First-principles data

With HSE06+D3, we obtain for cubic monogermane (I-43m, No. 217) (under 1 GPa pressure) a calculated minimum direct band gap of 7.705 eV.

Calculations on Zn2ScPd3 (P4/mmm) with PET-OMat-S (machine-learned potential) yield a volume of 16 A^3/atom.

With DFT-HSE06, we obtain for PtTl2F6 (P-3m1) (+3% uniaxial strain along [1-100]) a lowest photon energy hν with α ≥ 10 μm⁻¹ of 4.085 eV, a reflectance at 589 nm of 9.544 %, a refractive index at 589 nm of 1.894, a k at 589 nm of 0.000, a refractive index at 193 nm of 2.213 and a k at 193 nm of 0.065.

With DFT-PBEsol, we obtain for orthorhombic Ti2NbCo3 (Amm2, No. 38) (under 2.5 GPa pressure) a maximum distance from Ti to its first-shell neighbors of 2.865 Å and a ΔV/V0 of -1.418 %.

With DFT-PBEsol, we obtain for rhombohedral elemental rhodium (R-3m, No. 166) (under 4.5 GPa pressure) a DOS near EF (about ±0.2 eV) of 1.450 states/eV per atom and an average vF of 4.186 10⁵ m/s.

Calculations on tetragonal Hf8Mo (I4/mmm, No. 139) with DFT-r2SCAN yield a DOS near EF (about ±0.2 eV) of 1.462 states/eV per atom.

With r²SCAN+D3(BJ), we obtain for rhombohedral P4Te3 (R-3m, No. 166) a DOS near EF (about ±0.4 eV) of 0.221 states/eV per atom.

With EAM (force field), we obtain for rhombohedral Co4Ag3 (R-3m, No. 166) a Voigt–Reuss–Hill shear modulus of 49.46 GPa, an isotropic Young's modulus in the Voigt–Reuss–Hill (VRH) scheme of 133.4 GPa, a second-order elastic constant C11 of 231.6 GPa, a second-order elastic constant C12 of 114.1 GPa, a second-order elastic constant C13 of 99.53 GPa and a second-order elastic constant C33 of 233.8 GPa.

Calculations on Ge6S3Se2Te (Cm) (+2.4% biaxial strain in the (001) plane) with DFT-PBEsol yield a strain energy of 8.901 meV/atom and an average in-plane normal stress (+ tensile, − compressive) of 2.809 GPa.

With PET-OMAD-S (machine-learned potential), we obtain for TaAlRu (Pmma) a formation energy per atom of -0.3 eV/atom.

With DFT-HSE06, we obtain for Hf3Mo2C2N3 (R3m) (at 5 GPa) a volume of 11 A^3/atom.

Calculations on crystalline borazine (BNH2) (under 0.5 GPa pressure) with r²SCAN+D3(BJ) yield a ΔV/V0 of -4.459 %.

With HISS, we obtain for tetragonal UCoP2 (I4/mmm, No. 139) a calculated energy gap of 0.0 eV.

With PET-OMat-S (machine-learned potential), we obtain for rhombohedral Cr4Mo (R-3m, No. 166) a Voigt–Reuss–Hill shear modulus of 106.9 GPa, an isotropic Young's modulus in the Voigt–Reuss–Hill (VRH) scheme of 274.6 GPa, a second-order elastic constant C11 of 347.8 GPa, a second-order elastic constant C12 of 136.4 GPa, a second-order elastic constant C13 of 153.7 GPa and a second-order elastic constant C33 of 328.9 GPa.

With DFT-HSE06, we obtain for trigonal Ni2PdIn2 (P3m1, No. 156) (in the Ni2CuIn2 lattice) a second-order elastic constant C33 of 284.4 GPa, a second-order elastic constant C44 of 32.30 GPa, a Poisson's ratio νH in the Hill approximation of 0.362, an isotropic aggregate VP of 4.530 km s⁻¹, a transverse wave speed cT in a polycrystalline solid of 2.104 km s⁻¹ and a ΘD (elastic) of 279.9 K.

Calculations on tetragonal AgYF4 (P4/mmm, No. 123) (in the AgSbF4 lattice) with DFT (LDA) (remark: doubtful) yield a harmonic mean of the directional hole effective masses of 5.928 m_e.